Computed values

rev-vdW-DF2 predicts that the band of the rock of CH3 bonded to N (the higher in wavenumber of 2 such; 3 modes per cell) at the reacting site before the step O-H* + O-Hf(NEtMe)3* → (O)2Hf(NEtMe)2* + HNEtMe (earlier: Hf(NEtMe)4 binds at O-H and loses NEtMe as HNEtMe) on a-SiO2 (4.1 OH/nm²) (computational cell 1.5 nm² in area) (remark: such values missed their lab check in r2SCAN+rVV10; one small patch, and a learned potential made the glass) has an intensity-weighted mean harmonic frequency of 1204 1/cm. rev-vdW-DF2 gives the band of the antisymmetric B-H stretch of BH2 bonded to Ge and Si (one mode per cell) at the reacting site after the step B2H6(g) → BH3* + BH3(g) (at the two atoms of one dimer (bare Si and bare Ge)) on Si(001)-2×1 with all other surface sites capped by H (computational cell 2.4 nm² in area) (remark: the product may have lower forms) a harmonic vibrational wavenumber ν̃ of 2569 1/cm.